Simulation summary

Ca₃SiO (Pnma), (121) surface by r²SCAN => surface energy 0.86 J/m2
Ge2ON2 (P-62m) by HSE => calculated least direct gap 4.41 eV
Te₄S (C2) by r²SCAN+rVV10 => bulk modulus 23 GPa
SbSe (P-3m1) by vdW-DF-cx => net moment 0.00 μB/atom
MgAl₄Te₇ (P1) by HSEsol => static permittivity 8.9
Be₂Si₅N₈ (P-42m), (101) surface by r²SCAN => surface energy 3.12 J/m2
RbZrF₅ (P-1) by PBE0 => calculated band gap 8.88 eV
Sn₂SeS (Pmc2₁), (010) surface by r²SCAN => surface energy 0.19 J/m2
Mg₂Ti₂KrF₁₄ (P-1) by r²SCAN => net moment 0.00 μB/atom
WFeGe (F-43m) by rev-vdW-DF2 => energy of formation -0.13 eV/atom
Ni2Cr2Ti2O9 (P-3c1) by r²SCAN+U => shear modulus 93 GPa, Young's modulus 245 GPa
CePd₆O₈ (Immm) by r²SCAN => energy of formation -1.15 eV/atom
AlZr4S8 (F-43m) by r²SCAN+rVV10 => width of the clear window above the lowest plasmon 0.00 eV, width of the hyperbolic range of photon energy 0.00 eV, chroma C* 19, lightness L* 52, redness a* 0.00, yellowness b* -19
PbW2O6 (Fm-3m) by r²SCAN => volume 13.2 Å³/atom
Rb3Au3Zn4 (P-3m1), (10-12) surface by LDA => surface energy 0.60 J/m2
TlCuO (C2/c), temperature: 300 by Boltzmann equation in PET-MAD, on a structure that the potential relaxed and DFT didn't => mean lattice thermal conductivity at 300 K by the Boltzmann equation in a learned potential 0.58 W/(m K), lattice thermal conductivity in its best direction at 300 K by the Boltzmann equation in a learned potential 0.89 W/(m K), lattice thermal conductivity in its worst direction at 300 K by the Boltzmann equation in a learned potential 0.36 W/(m K), ratio of the best direction's lattice thermal conductivity to the worst's at 300 K by the Boltzmann equation in a learned potential 2.48, mean lattice thermal conductivity with one isotope of each element at 300 K by the Boltzmann equation in a learned potential 0.58 W/(m K), mean width of the phonons, as a share of their frequency, at 300 K by the Boltzmann equation in a learned potential 5.63 %